Calculated properties

formula  system  functional  remark  result
interstitial O near the interface of amorphous HfO2 on amorphous In2O3  0.3 Å into the amorphous HfO2 from interface 2, bonded to 1 Hf + 2 O at charge +2, bonded to 3 Hf at charge -2  DFT-HSE06  one site in one model; this method missed its lab check  U_eff = E(q+1) + E(q−1) − 2E(q) at q = +1 -0.71 eV
Si on C's site near the interface of SiO2 on 4H-SiC(11-20)  3.8 Å into the 4H-SiC from interface 1, at a site bonded to 4 Si  DFT-HSE06  one site in one model; this method missed its lab check  U_eff = E(q+1) + E(q−1) − 2E(q) at q = +1 0.46 eV
interstitial H near the HfO2/GaAs(001) interface, the GaAs being Ga-terminated  0.7 Å into the amorphous HfO2 from interface 2, the lower cation-terminated (001) face of GaAs against HfO2, bonded to 1 O at charge +1, bonded to 1 O at charge -1  DFT-HSE06  one site in one model; the H stays a proton, with its electrons on the stack's own atoms; this method missed its lab check  U_eff = E(q+1) + E(q−1) − 2E(q) at q = 0 -0.77 eV
P vacancy near the Al2O3/In-terminated InP(001) interface  1.9 Å into the InP from interface 2, the lower cation-terminated (001) face of InP against Al2O3, at a site bonded to 4 In  DFT-HSE06  one site in one model; includes a wider rearrangement of the stack; this method missed its lab check  U_eff = E(q+1) + E(q−1) − 2E(q) at q = -1 -0.10 eV